Computed values

With r²SCAN+rVV10 shifted to the HSE06 gap, we obtain for C18H15Cl6NO5 (space group P1) an onset of direct absorption at 1 per μm of 4.06 eV, a theoretical onset above band gap of 0.01 eV, an onset of direct absorption at 10 per μm of 4.33 eV, a direct absorption at 589 nm of 0.00 per μm and an efficiency of an ideal solar cell 0.5 μm thick by direct absorption of 0.0 %.
With r²SCAN shifted to the HSE06 gap, we obtain for Ac2CeRb2O6 (space group C2/m) an onset of direct absorption at 1 per μm of 4.46 eV, a theoretical onset above band gap of 0.27 eV, an onset of direct absorption at 10 per μm of 4.76 eV, a direct absorption at 589 nm of 0.00 per μm and an efficiency of an ideal solar cell 0.5 μm thick by direct absorption of 0.0 %.
With r²SCAN shifted to the HSE06 gap, we obtain for InPtF7 (space group P21/c) an onset of direct absorption at 1 per μm of 4.07 eV, a theoretical onset above band gap of 0.26 eV, an onset of direct absorption at 10 per μm of 5.01 eV, a direct absorption at 589 nm of 0.00 per μm and an efficiency of an ideal solar cell 0.5 μm thick by direct absorption of 0.0 %.
With r²SCAN+rVV10 shifted to the HSE06 gap, we obtain for C2H5N11O2 (space group P-1) an onset of direct absorption at 1 per μm of 3.30 eV, a theoretical onset above band gap of 0.01 eV, an onset of direct absorption at 10 per μm of 4.83 eV, a direct absorption at 589 nm of 0.00 per μm and an efficiency of an ideal solar cell 0.5 μm thick by direct absorption of 1.5 %.
With r²SCAN+rVV10 shifted to the HSE06 gap, we obtain for CsRbN2H4 (space group Pm) an onset of direct absorption at 1 per μm of 3.65 eV, a theoretical onset above band gap of 0.24 eV, an onset of direct absorption at 10 per μm of 5.23 eV, a direct absorption at 589 nm of 0.00 per μm and an efficiency of an ideal solar cell 0.5 μm thick by direct absorption of 0.9 %.
Calculations on TiPbLi2O4 (space group Pmn21) with r²SCAN shifted to the HSE06 gap yield an onset of direct absorption at 1 per μm of 4.64 eV, a theoretical onset above band gap of 0.16 eV, an onset of direct absorption at 10 per μm of 4.70 eV, a direct absorption at 589 nm of 0.00 per μm and an efficiency of an ideal solar cell 0.5 μm thick by direct absorption of 0.0 %.
Calculations on AgGaCl4 (silver tetrachlorogallate) (space group P-42c) with r²SCAN+rVV10 shifted to the HSE06 gap yield an onset of direct absorption at 1 per μm of 4.70 eV, a theoretical onset above band gap of 0.05 eV, an onset of direct absorption at 10 per μm of 5.69 eV, a direct absorption at 589 nm of 0.00 per μm and an efficiency of an ideal solar cell 0.5 μm thick by direct absorption of 0.0 %.
With r²SCAN+U+rVV10 shifted to the HSE06 gap, we obtain for MnCaK2I6 (space group R-3) an onset of direct absorption at 1 per μm of 4.32 eV, a theoretical onset above band gap of 0.05 eV, an onset of direct absorption at 10 per μm of 4.53 eV, a direct absorption at 589 nm of 0.00 per μm and an efficiency of an ideal solar cell 0.5 μm thick by direct absorption of 0.0 %.
With r²SCAN+rVV10 shifted to the HSE06 gap, we obtain for C14H17NO3 (space group P-1) an onset of direct absorption at 1 per μm of 3.41 eV, a theoretical onset above band gap of 0.14 eV, an onset of direct absorption at 10 per μm of 3.42 eV, a direct absorption at 589 nm of 0.00 per μm and an efficiency of an ideal solar cell 0.5 μm thick by direct absorption of 1.6 %.
With r²SCAN+U shifted to the HSE06 gap, we obtain for FeLi2F5 (space group C2/c) an onset of direct absorption at 1 per μm of 5.05 eV, a theoretical onset above band gap of 0.09 eV, an onset of direct absorption at 10 per μm of 5.72 eV, a direct absorption at 589 nm of 0.00 per μm and an efficiency of an ideal solar cell 0.5 μm thick by direct absorption of 0.0 %.
With r²SCAN+rVV10 shifted to the HSE06 gap, we obtain for Co(C2H8N2)(C2O4) (space group P-1) an onset of direct absorption at 1 per μm of 4.06 eV, a theoretical onset above band gap of 0.33 eV, an onset of direct absorption at 10 per μm of 4.30 eV, a direct absorption at 589 nm of 0.00 per μm and an efficiency of an ideal solar cell 0.5 μm thick by direct absorption of 0.0 %.
Calculations on Nb6Sr14O29 (space group P1) with r²SCAN shifted to the HSE06 gap yield an onset of direct absorption at 1 per μm of 5.15 eV, a theoretical onset above band gap of 0.34 eV, an onset of direct absorption at 10 per μm of 5.51 eV, a direct absorption at 589 nm of 0.00 per μm and an efficiency of an ideal solar cell 0.5 μm thick by direct absorption of 0.0 %.
Calculations on Na3Sc2SbS6 (space group C2/m) with r²SCAN shifted to the HSE06 gap yield an onset of direct absorption at 1 per μm of 2.93 eV, a theoretical onset above band gap of 0.37 eV, an onset of direct absorption at 10 per μm of 3.03 eV, a direct absorption at 589 nm of 0.00 per μm and an efficiency of an ideal solar cell 0.5 μm thick by direct absorption of 4.6 %.
Calculations on LiK3P2O7 (space group C2221) with r²SCAN shifted to the HSE06 gap yield an onset of direct absorption at 1 per μm of 8.14 eV, a theoretical onset above band gap of 1.26 eV, an onset of direct absorption at 10 per μm of 8.78 eV, a direct absorption at 589 nm of 0.00 per μm and an efficiency of an ideal solar cell 0.5 μm thick by direct absorption of 0.0 %.
With r²SCAN shifted to the HSE06 gap, we obtain for Cr2LaNaO8 (space group I-4m2) an onset of direct absorption at 1 per μm of 3.84 eV, a theoretical onset above band gap of 0.15 eV, an onset of direct absorption at 10 per μm of 4.25 eV, a direct absorption at 589 nm of 0.00 per μm and an efficiency of an ideal solar cell 0.5 μm thick by direct absorption of 0.2 %.
Calculations on SeOF2 (selenium oxydifluoride) (space group P21) with r²SCAN+rVV10 shifted to the HSE06 gap yield an onset of direct absorption at 1 per μm of 5.96 eV, a theoretical onset above band gap of 0.03 eV, an onset of direct absorption at 10 per μm of 6.01 eV, a direct absorption at 589 nm of 0.00 per μm and an efficiency of an ideal solar cell 0.5 μm thick by direct absorption of 0.0 %.